- Sr4Cr3O10 (Cmce): r2SCAN+U net moment 0.00 μB per atom
- Na2ZnGe2S6 (Cc), p-type carriers: HSE06+SOC highest power factor over relaxation time (900 K) 11 ×10¹⁰ W/(m K² s)
- K2IrH2F8 (P21/c): r2SCAN quadrupole coupling size (Ir) 624 MHz, highest NQR line (Ir) 312 MHz
- AgV2Te4 (I41/amd): r2SCAN+SOC orbital moments (spins along c, Te) 0.008 μB, orbital moments (spins along a, Te) 0.007 μB